formula & system & functional & remark & result \\
\hline
layered hexagonal GaN alloyed with B (16.7% of the cation sublattice), flat layers imposed & zero stress, one Ga$_{40}$B$_{8}$N$_{48}$ special quasirandom structure (SQS) & HSE06 on r²SCAN+rVV10 geometries & not checked against measurements & energy relative to the wurtzite-type (B4) structure 386.5 meV per formula unit \\
gaseous GaCl3(AsH3) & name: (arsine)trichlorogallium & B2GP-PLYP-D3(BJ)//ωB97X-D3(BJ) & not checked against measurements & VIE 10.72 eV; electron affinity at the fixed neutral geometry 0.16 eV; adiabatic electron affinity (anion is a weakly bound complex of fragments) 1.41 eV; negative-ion vertical detachment energy (ion made up of loosely held fragments) 3.32 eV \\
H-adatom-decorated Mn_W in isolated 1L 2H-WSe$_{2}$ & - & hybrid DFT (HSE06) & the same atoms are lower as another defect; not checked against measurements & E$_{bind}$ for neutral pair from neutral constituents (positive means attraction) 1.65 eV \\
(110)-oriented MgF$_{2}$ surface & ligand transfer F* + BCl3 → Cl* + BFCl2, which hands Cl to a top Mg atom (originally bonded to 5 F), surface area of 1.58 nm² per cell & RPBE//r²SCAN+rVV10 & not checked against measurements & adsorption energy of the reactant in the initial state, negative when bound 0.25 eV \\
gas-phase dissociative electron attachment e⁻ + Et2S → CH3CH2SCH2⁻ + CH3 & parent molecule: diethyl sulfide & r²SCAN-D4//ωB97X-D3(BJ) & not checked against measurements & thermodynamic threshold (T = 0 K) 2.61 eV \\
scission of the Si-N bond of Si(NH$_{2}$)$_{2}$F-NHSiH$_{3}$ (a Si3N4 model cluster) by OH⁻ in aqueous solution & no further explicit waters, etchant at 1 mol/L, associative path & DLPNO-CCSD(T)/CBS//B3LYP-D4 plus ωB97M-V/SMD solvation & this method missed its lab check; with so few waters the separated reactants lie too high, so the etchant seems too reactive; ωB97M-V's Si-N barriers are far below those from measured etch rates & Gibbs free energy barrier at 25 °C (largest rise from the reactants or any preceding minimum) 72.9 kJ/mol; base-10 logarithm of the per-bond Eyring rate in s⁻¹ at 25 °C and an etchant concentration of 1 mol L⁻¹ 0.0 \\
BCl$_{2}$(ads) → BCl(ads) + Cl(ads) on the Mo(110) surface & - & rev-vdW-DF2 & this method missed its lab check & activation energy (E$_{a}$) relative to the adsorbed reactant state 0.06 eV \\
α-cristobalite SiO$_{2}$(101) surface with 4.9 single silanol groups/nm² & reaction O-InMe2* + H → O-InMe(CH2)* + H2 (hydrogen abstraction by a radical; following O-H* + InMe3 → O-InMe2* + CH4; the grafted In is bonded to one O and one OH of the surface), in-plane supercell area of 1.63 nm² & r²SCAN+rVV10 & no other adsorption site was searched & zero-point vibrational energy (ZPVE) correction to the adsorption energy prior to reaction 0.00 eV \\